According to HSE06, O on N's site next to interstitial O in beta-Si3N4 in P63/m (charge 0, spin 1/2, on the N site with 3 Si at a mean 1.73 Å, about Cs symmetry, nucleus: N with 3 Si at 1.74 Å, 2.63 Å from the atom with the most spin) has an isotropic ¹⁴N hyperfine coupling a of 0.38 MHz, an axial ¹⁴N hyperfine coupling b (A∥ = a + 2b) of 0.94 MHz, a quadrupole coupling eQVzz/h of ¹⁴N of -2.65 MHz, a field-gradient asymmetry η of 0.05, a net spin on the atom (in its Voronoi cell) of 0.012 electrons and a net p spin on the atom (in its PAW sphere) of 0.009 electrons.